| Formula | Space group | System | Theory | Remark | Result |
|---|---|---|---|---|---|
| amorphous InGaZnO4 | - | Ga atom (bonded to 4 O at 1.84 to 1.87 Å), melt-quench model no. 1, without defects | HSE06 on r²SCAN geometries | such values missed their lab check; a learned potential made the glass | quadrupole coupling C_Q of ⁷¹Ga -8.4 MHz |
| wurtzite CoO(0001) with 5.7 bridging OH per nm² (a model of cobalt's native oxide) versus amorphous SiO2 with 4.1 OH per nm² | - | initial uptake of MoCl5 after the inhibitor acetic acid (100 Pa; a layer with a one-molecule gap in each cell wherever it stays), precursor partial pressure 10 Pa | transition-state theory on r²SCAN+rVV10 (no better than guessing on published processes) | this method missed its lab check on sticking probabilities; first steps on ideal surfaces, not a film's selectivity; one patch of a glass that a learned potential made; the slab has a lower form; this approach missed its lab check on selectivity; uptake on oxidised Co is rough | log10 of the uptake rate on oxidised Co over that on SiO2 (250 °C) 6.4 |
| cubic molybdenum (Mo) | Im-3m, #229 | F–vacancy complex, vacancies in thermal equilibrium, HF and H2 partial pressures of 1 bar each, neglecting compound formation | r²SCAN+rVV10 on rescaled r²SCAN geometries | not checked against measurements | log10 of the solubility in F atoms per host atom (100 °C) -55.1; log10 of the solubility in F atoms per host atom (400 °C) -32.1; log10 of the solubility in F atoms per host atom (800 °C) -21.3 |
| wurtzite aluminum nitride | - | Si substitutional on N, charge +1, spin 1, about Cs symmetry, nucleus: N with 4 Al at 1.86 to 1.90 Å, 3.04 Å from the atom with the most spin, mean of 2 alike | hybrid DFT (HSE06) | - | net p spin on the atom (in its PAW sphere) 0.057 electrons |
| amorphous oxide with a metal composition of In:Ga:Zn = 5:1:6 | - | O vacancy holding two H (charge +1; as two H on metals; the missing O was bonded to 2 In and 1 Ga; nearest metals Ga at 1.7 Å, In at 2.1 Å, Zn at 3.1 Å, In at 3.3 Å and Zn at 3.3 Å) | HSE06 on r²SCAN geometries | not checked against measurements; a learned potential made the glass; the structure isn't a minimum in HSE06; this form is never the stable one in HSE06 | standard deviation of the whole ESR pattern from In, Ga and H hyperfine splittings 19.7 mT; standard deviation of the whole ESR pattern from In, Ga and H hyperfine splittings (without the nucleus that adds most) 9.4 mT; participation ratio of the spin (as a share of a cell of about 160 atoms) 0.032 |
| clean (100) surface of MgO | - | C atom (bonded to O and W; one of 5 alike) of intact adsorbed W(CO)6, surface coverage 0.71 nm⁻² | PBEsol ΔSCF on r²SCAN+rVV10 geometries | its lab check passed, but had no case like this | core-level C 1s binding energy (from the vacuum level of the adsorbate-free surface, calibrated to one measured line) 291.06 eV |
| gaseous SiCl3(NEtMe)⁻ | - | doublet, anion of: trichloro(ethylmethylamino)silane | ωB97X-D3(BJ) | - | Hirshfeld charge on the Si atom 0.21 e; least positive Hirshfeld charge on one Cl atom -0.35 e; most positive Hirshfeld charge on one Cl atom -0.23 e; Hirshfeld charge on the ethylmethylamido ligand -0.29 e; Hirshfeld spin population on the Si atom 0.53; lowest Hirshfeld spin population on one Cl atom 0.05 |
| isolated neutral N–O atom pair | - | lowest state found, impact parameter b = 0, vs. Ecm | scalar-relativistic MP2 | not checked against measurements | distance of closest approach (at 1000 eV) 0.2326 Å; distance of closest approach (at 3000 eV) 0.1281 Å |
| reaction acac* → CH3CCHC(CH3)O* + O* on Al-terminated θ-CuAl2(001) | - | acac: acetylacetonate | rev-vdW-DF2 | not checked against measurements; the surface itself rearranges | reaction energy (each species adsorbed separately) -1.26 eV |
| Ir(acac)3-based thermal ALD of iridium on iridium (111) with N2H4 as the reactant gas | - | doses: 10 Pa for 2 s then 100 Pa for 10 s, with 5 s purges, acac: acetylacetonate | a mean-field microkinetic model on r²SCAN+rVV10//rev-vdW-DF2 (worse than guessing on published processes) | this model missed its lab check; the model has no sink for the precursor's carbon, so any that stays limits growth | lowest temperature of the ALD window (scanned from 50 to 400 °C) 250 °C |
| fourth transition state in the aqueous cleavage of the Si-O bond of SiF3-OSi(CH3)3 (a cluster model of a silylated oxide or low-k film) by H3PO4 | - | 3 further explicit waters, etchant at 1 mol/L, associative path; at this point: Si-O breaks | B3LYP-D4/C-PCM | - | Si-O distance (bond to the leaving group) 3.244 Å; magnitude of the imaginary frequency 33 cm-1 |
| clean Cu(111) | - | Si atom (in C6H16NSi; bonded to 2 H and N, and to 3 Cu of the surface) of reacted SiH3(NiPr2) (split into C6H16NSi (on Cu) and H (on Cu)), surface coverage 1.14 nm⁻² | PBEsol ΔSCF on r²SCAN+rVV10 geometries | its lab check passed, but had no case like this; other products may be lower | core-level Si 2p3/2 binding energy (from the Fermi level, calibrated to one measured line) 100.07 eV |
| process IrO2Cl(g) + e⁻ → IrOCl(g) + O⁺(g) + 2e⁻ | - | - | PBE0-D3(BJ)//ωB97X-D3(BJ) | not checked against measurements | thermochemical threshold energy at 0 K 18.60 eV |
| H atom elimination from Si2H3 upon gas-phase electron capture to leave the SiHSiH⁻ anion | - | parent molecule: disilenyl radical | PBE0-D3(BJ)//ωB97X-D3(BJ) | not checked against measurements | thermochemical threshold energy at 0 K 1.04 eV |
| (100) surface of β-ZrF4 with one ZrF4 unit added | - | ligand transfer F* + Hhfac → hfac* + HF, which hands hfac to the added Zr atom (originally bonded to 6 F), A = 1.54 nm² per surface cell | r²SCAN+rVV10 | the saddle may be that of another motion | O-Zr distance at the transition state (a bond that the reaction forms) 1.97 Å; H-F distance at the transition state (a bond that the reaction forms) 0.94 Å; H-O distance at the transition state (a bond that the reaction breaks) 2.88 Å; F-Zr distance at the transition state (a bond that the reaction breaks) 2.37 Å; lower bound on the transition state's imaginary frequency 173 cm-1 |
| gaseous In(iBu) | - | name: isobutylindium | ωB97M-V//ωB97X-D3(BJ) | not checked against measurements | adiabatic electron affinity 0.19 eV |